Computed values

BaZn₃(BO₃)₂F₂ (P-3) by r²SCAN → C11 248 GPa, C12 114 GPa, C13 42.9 GPa, C33 90.7 GPa, C44 32.6 GPa, C14 -6.5 GPa
Sc₃HfTi₂N₆ (C2/m) by r²SCAN → C46 7.1 GPa
HoRu₂Ge₂ (I4/mmm) by r²SCAN → C11 239 GPa, C12 118 GPa, C13 104 GPa, C33 228 GPa, C44 56.1 GPa, C66 93.5 GPa
CaRh₆SiSb₃ (P-6m2) by r²SCAN → C11 262 GPa, C12 123 GPa, C13 130 GPa, C33 240 GPa, C44 83.4 GPa
LaYGa₄ (I-4m2) by r²SCAN → C11 128 GPa, C12 54.2 GPa, C13 39.9 GPa, C33 182 GPa, C44 56.0 GPa, C66 59.5 GPa
Sr₅Ti₂N₆ (P-1) by r²SCAN → C11 145 GPa, C12 48.8 GPa, C13 43.6 GPa, C22 158 GPa, C23 53.6 GPa, C33 128 GPa
SrNiPdIn₅ (Imm2) by r²SCAN → C11 102 GPa, C12 49.0 GPa, C13 32.4 GPa, C22 119 GPa, C23 57.9 GPa, C33 99.8 GPa
Sc₂Mg₃Cu₂ (Cmmm) by r²SCAN (remark: elastically unstable) → C44 -5.2 GPa, C55 37.5 GPa, C66 53.5 GPa
Nd3Si2S8Br (C2/c) by r²SCAN → C11 78.2 GPa, C12 38.7 GPa, C13 31.1 GPa, C22 87.9 GPa, C23 47.6 GPa, C33 86.9 GPa
Y2Fe2Si2B (C2/m) by r²SCAN → C44 62.2 GPa, C55 83.3 GPa, C66 93.0 GPa, C15 -32.9 GPa, C25 -3.3 GPa, C35 18.2 GPa
ordered Mg₀.₅Zn₀.₅Te (Pmn2₁) by r²SCAN+rVV10 → C44 24.6 GPa, C55 24.1 GPa, C66 10.8 GPa
TaCo₂B₂ (I4/mmm) by r²SCAN → C11 520 GPa, C12 230 GPa, C13 193 GPa, C33 569 GPa, C44 221 GPa, C66 257 GPa
C₁₆H₁₂N₂O₄PbS (P-1) by r²SCAN+rVV10 → C24 1.2 GPa, C25 -1.2 GPa, C26 -5.3 GPa, C34 -1.9 GPa, C35 -0.1 GPa, C36 -2.7 GPa
La₅AlSi₂ (I4/mcm) by r²SCAN → C11 89.0 GPa, C12 35.1 GPa, C13 30.6 GPa, C33 51.2 GPa, C44 27.4 GPa, C66 25.1 GPa
SnTaSe₄ (C2/m) by r²SCAN+rVV10 → C11 40.2 GPa, C12 20.6 GPa, C13 26.6 GPa, C22 96.9 GPa, C23 19.4 GPa, C33 90.0 GPa
ZnInP (R-3m) by r²SCAN → C11 97.6 GPa, C12 35.1 GPa, C13 18.2 GPa, C33 78.8 GPa, C44 22.3 GPa, C14 1.8 GPa
BiScIn2S6 (P21/m) by r²SCAN+rVV10 → C46 -1.8 GPa
Au₂Sn₃ (P6₃/mmc) by r²SCAN → C11 101 GPa, C12 72.5 GPa, C13 62.8 GPa, C33 110 GPa, C44 15.6 GPa
La3Cu4Zn2 (C2/m) by r²SCAN → C11 76.1 GPa, C12 63.5 GPa, C13 54.1 GPa, C22 101 GPa, C23 60.5 GPa, C33 80.5 GPa
LaY₃Pt₂ (Pmc2₁) by r²SCAN → C11 99.4 GPa, C12 62.3 GPa, C13 48.3 GPa, C22 97.4 GPa, C23 49.4 GPa, C33 96.6 GPa
La₂Pd₆Cu (C2/m) by r²SCAN → C46 -1.8 GPa
MnCr2IrO8 (Cmmm) by r²SCAN+U → C11 535 GPa, C12 28.3 GPa, C13 150 GPa, C22 443 GPa, C23 168 GPa, C33 482 GPa
Y₄Ni₁₀Ga₂₁ (C2/m) by r²SCAN → C11 200 GPa, C12 62.0 GPa, C13 64.6 GPa, C22 214 GPa, C23 101 GPa, C33 192 GPa
TiCl₃ (C2/m) by r²SCAN+U+rVV10 → C46 -0.8 GPa
Ca₃MgSi₂O₈ (P2₁/c) by r²SCAN → C46 6.2 GPa
Ti₂SnC MAX phase by r²SCAN → C11 280 GPa, C12 86.8 GPa, C13 75.5 GPa, C33 280 GPa, C44 102 GPa
ordered CaTe₀.₈Se₀.₂ (Immm) by r²SCAN+rVV10 → C44 21.9 GPa, C55 42.5 GPa, C66 22.2 GPa
La2Pd2In3 (C2/m) by r²SCAN → C44 44.7 GPa, C55 26.5 GPa, C66 21.9 GPa, C15 6.7 GPa, C25 -3.1 GPa, C35 4.8 GPa
Sr₂NiF₈ (C2/m) by r²SCAN+U (remark: elastically unstable) → C46 9.1 GPa
Zr₅CS₅ (C2/m) by r²SCAN → C11 200 GPa, C12 34.7 GPa, C13 59.4 GPa, C22 301 GPa, C23 35.4 GPa, C33 204 GPa
kesterite Cu₂ZnGeTe₄ by r²SCAN+rVV10 → C11 80.3 GPa, C12 45.7 GPa, C13 45.6 GPa, C33 79.2 GPa, C44 36.4 GPa, C66 36.6 GPa
TlSmP₂Se₆ (P2₁) by r²SCAN+rVV10 → C11 54.8 GPa, C12 21.6 GPa, C13 19.5 GPa, C22 45.8 GPa, C23 22.8 GPa, C33 37.8 GPa